compound, system, theory, remark, energy at -2 V/nm minus that of the polar form in the same field [meV per 5-atom cell], energy at -1 V/nm minus that of the polar form in the same field [meV per 5-atom cell], energy at -0.4 V/nm minus that of the polar form in the same field [meV per 5-atom cell], energy at 0 V/nm minus that of the polar form in the same field [meV per 5-atom cell], energy at 0.4 V/nm minus that of the polar form in the same field [meV per 5-atom cell], energy at 1 V/nm minus that of the polar form in the same field [meV per 5-atom cell]
an α-In2Se3-type monolayer of Ga2S3 at the transition state of uniform reversal with its dipole like the polar form's, "the polar form is taken with its fourfold metal below and sixfold above, in an applied vertical field D/ε0, positive upward, atoms held fixed", PBEsol, not checked against measurements, 138.10, 129.01, 123.55, 119.91, 116.27, 110.81
α-In2Se3-type monolayer of In2S3 at the transition state of uniform reversal with its dipole like the polar form's, "the polar form is taken with its fourfold metal below and sixfold above, in an applied vertical field D/ε0, positive upward, atoms held fixed", PBEsol, not checked against measurements, 35.14, 32.38, 30.76, 29.70, 28.65, 27.11